Computed values

H interstitial at the coincidence-site-lattice interface between CoAl(110) and Si-terminated 3C-SiC(111), one solute per 0.90 nm² of interface, lattice-matched at 8:11 surface cells with a 12.4° twist, mismatch strain of 3.1% and -3.3% taken up by SiC by r²SCAN (remark: not checked against measurements; an idealized interface, with no sites tried inside the SiC; the host has moments that may be an artifact; may not be fully relaxed; the interface was relaxed in a higher electronic state) -> bulk-to-free-surface segregation energy of an interstitial solute, bulk CoAl to CoAl fracture surface (negative ⇒ segregation favoured) -1.58 eV